First-principles data

Al<sub>2</sub>NiCo [I4/mmm]
functional: EAM (force field)
bulk modulus K: 117 GPa